First-principles data

Formula	Symmetry	Theory	Result
TiWRh6	P-6m2	DFT-r2SCAN	D(E$_{F}$) with spin-orbit interaction 0.63 per eV per atom; cohesive energy E$_{c}$ including the spin-orbit interaction 5.95 eV per atom
YMgNi$_{10}$	Pmmm, no. 47	DFT-r2SCAN	volume 12.8 Å³ per atom
V$_{2}$MoCr$_{8}$	C2/m, no. 12	DFT-r2SCAN	bulk resistivity times mean free path along the axis where the product is largest 28.2 ×10⁻¹⁶ Ω m²
Cu$_{2}$ZnGeSe$_{2}$S$_{2}$	Pmn2$_{1}$, no. 31	DFT-r2SCAN	a-axis electron effective mass 0.13 m_e; conduction-band effective mass along c 0.14 m_e; electron m* (∥ b) 0.18 m_e
Rb2BaMgCl6	P21/c	r2SCAN+rVV10	conduction-band density-of-states effective mass 0.40 m_e; effective density of states in the conduction band at 300 K 6.4e+18 per cm³; energy distance from the lowest conduction band to the next 0.39 eV; valence-band hole effective mass 16 m_e; valence-band density-of-states effective mass 16 m_e; effective density of states in the valence band at 300 K 1.6e+21 per cm³
ZrMnCoSi$_{2}$	I$\bar{4}$m2, no. 119	DFT-r2SCAN	main component V$_{zz}$ of the EFG tensor at Zr -1.28 ×10²¹ V/m²; Zr quadrupolar asymmetry parameter η$_{Q}$ 0.00; unsigned quadrupole coupling constant (QCC) of Zr 5.44 MHz; maximum zirconium nuclear quadrupole resonance (NQR) frequency 1.63 MHz; main component V$_{zz}$ of the EFG tensor at Mn 2.26 ×10²¹ V/m²; Mn quadrupolar asymmetry parameter η$_{Q}$ 0.00
Ba2NiPdIn4	Amm2	DFT-r2SCAN	average Ba Bader charge 1.21 e; average Ni Bader charge -0.65 e; average Pd Bader charge -0.97 e; average In Bader charge -0.20 e
YSc$_{2}$	R$\bar{3}$m, no. 166	DFT-r2SCAN	main component V$_{zz}$ of the EFG tensor at Y -1.35 ×10²¹ V/m²; Y quadrupolar asymmetry parameter η$_{Q}$ 0.00; main component V$_{zz}$ of the EFG tensor at Sc 0.17 ×10²¹ V/m²; Sc quadrupolar asymmetry parameter η$_{Q}$ 0.00; unsigned quadrupole coupling constant (QCC) of Sc 0.885 MHz; maximum scandium nuclear quadrupole resonance (NQR) frequency 0.190 MHz
BiSbS3	Pnma	r2SCAN+rVV10	main component V$_{zz}$ of the EFG tensor at Bi 14.8 ×10²¹ V/m²; Bi quadrupolar asymmetry parameter η$_{Q}$ 0.56; unsigned quadrupole coupling constant (QCC) of Bi 151 MHz; maximum bismuth nuclear quadrupole resonance (NQR) frequency 24.5 MHz; main component V$_{zz}$ of the EFG tensor at Sb -22.6 ×10²¹ V/m²; Sb quadrupolar asymmetry parameter η$_{Q}$ 0.03
ZrNiB$_{4}$	Cmmm, no. 65	DFT-r2SCAN	Zr 4d electron count per atom (filled states) 2.9; occupied Zr 4d band center relative to the Fermi level -4.12 eV; Ni 3d electron count per atom (filled states) 8.7; occupied Ni 3d band center relative to the Fermi level -2.99 eV; B 2p electron count per atom (filled states) 2.6; occupied B 2p band center relative to the Fermi level -5.36 eV
SrPdGa	P-6m2	DFT-r2SCAN	L* (CIELAB colour) 83; CIE a* -5; CIELAB b* (+ yellow, − blue) 8; C*$_{ab}$ 10
As	Cmce	r2SCAN+rVV10	absorptance averaged over the solar spectrum in the opaque limit 59 %; T$_{lum}$ (film thickness 10 nm) 32 %; width of the photon-energy range with hyperbolic dispersion 0.00 eV; average interband ε₂ between 800 and 2500 nm 2.5
PbCePuO$_{2}$	I4mm, no. 107	DFT-r2SCAN	D(E$_{F}$) with spin-orbit interaction 0.57 per eV per atom
SrAgZnF$_{6}$	C2/c, no. 15	DFT-r2SCAN	bulk modulus K 63 GPa
Pt$_{6}$Cu$_{2}$B	Fm$\bar{3}$m, no. 225	DFT-r2SCAN	plasma frequency 4.62 eV; r.m.s. Fermi speed 3.75 ×10⁵ m/s; ρλ 9.43 ×10⁻¹⁶ Ω m²
NaCdZn2F7	Imma	DFT-HSE06	calculated smallest direct gap 5.10 eV; calculated electronic band gap E$_{g}$ with SOC included 5.10 eV